DFT results

RPBE predicts that Co diffusion along the Σ13 (510)[001] symmetric tilt grain boundary in fcc Cu (remark: the same calculation in r2SCAN missed its lab check) has a migration energy of the Co–vacancy pair on Cu sites along [001] of 0.72 eV, a migration energy of the Co–vacancy pair on Cu sites along [1-50] of 1.17 eV, a barrier to cobalt migration by an interstitial or interstitialcy mechanism along [001] of 0.26 eV and a barrier to cobalt migration by an interstitial or interstitialcy mechanism along [1-50] of 1.50 eV.